CuRbBr2F (P21/m) by r2SCAN+rVV10 => nearest neighbours (Cu–F) 1.84 Å, nearest neighbours (Cu–Br) 2.34 Å, nearest neighbours (Rb–F) 2.69 Å
AlGaRaO4 (P321) by DFT (r2SCAN) => mean Bader charge (Ra) 1.68 e, mean Bader charge (Ga) 1.92 e, mean Bader charge (Al) 2.56 e, mean Bader charge (O) -1.54 e
AlZn2La8 (C2/m) by DFT (r2SCAN) => resistivity times mean free path along worst axis 34.6 ×10⁻¹⁶ Ω m²
AsN4S4F5 (P21/m) by r2SCAN+rVV10 => calculated least direct gap 2.03 eV
RbMgPO4·6H2O (Pmn21) by r2SCAN+rVV10 => field gradient Vzz (Rb) -4.61 ×10²¹ V/m², field gradient's asymmetry (Rb) 0.39, quadrupole coupling size (Rb) 14.9 MHz, highest NQR line (Rb) 7.63 MHz, field gradient Vzz (Mg) 0.79 ×10²¹ V/m², field gradient's asymmetry (Mg) 0.27
NiMgP4O12 (C2/c) by r2SCAN+U shifted to the HSE06 gap => onset of direct absorption at 1 per μm 6.11 eV, calculated onset above band gap 0.01 eV, onset of direct absorption at 10 per μm 9.26 eV, direct absorption at 589 nm 0.00 per μm, efficiency of an ideal solar cell 0.5 μm thick by direct absorption 0.0 %
Ga2InIr2 (P4/mbm) by DFT (r2SCAN) => volume 15.9 Å³/atom
PrLiO2 (P21/c) by DFT (r2SCAN) => bulk modulus 113 GPa
HfMn6Si6 (P6/mmm) by DFT (r2SCAN) => resistivity times mean free path along worst axis 49.8 ×10⁻¹⁶ Ω m²
PbK4Cl6 (R-3c) by r2SCAN+rVV10 => mean Bader basin volume (K) 21.6 Å³, mean Bader basin volume (Pb) 22.5 Å³, mean Bader basin volume (Cl) 35.3 Å³
BiCoOsO6 (P312) by r2SCAN+U => states at Fermi level with spin-orbit coupling 0.28 per eV per atom
RhMg2BiO6 (R3) by DFT (r2SCAN) => field gradient Vzz (Bi) 4.62 ×10²¹ V/m², field gradient's asymmetry (Bi) 0.00, quadrupole coupling size (Bi) 47.2 MHz, highest NQR line (Bi) 7.87 MHz, field gradient Vzz (Rh) -1.95 ×10²¹ V/m², field gradient's asymmetry (Rh) 0.00
HgPbRbBr5 (C2/c) by r2SCAN+rVV10 => formation energy -1.06 eV/atom
AlTa4GeC2 (P-6m2) by DFT (r2SCAN) => states at the Fermi level 0.33 per eV per atom
In4Pt2Pd (R-3m) by DFT (r2SCAN) => mean Bader basin volume (Pd) 21.1 Å³, mean Bader basin volume (Pt) 24.7 Å³, mean Bader basin volume (In) 19.4 Å³
BiMgCa2N (P4/mmm) by DFT (r2SCAN) => quadrupole coupling size (Mg) 23.5 MHz, highest NQR line (Mg) 7.04 MHz, field gradient Vzz (Bi) -37.7 ×10²¹ V/m², field gradient's asymmetry (Bi) 0.00, quadrupole coupling size (Bi) 385 MHz, highest NQR line (Bi) 64.2 MHz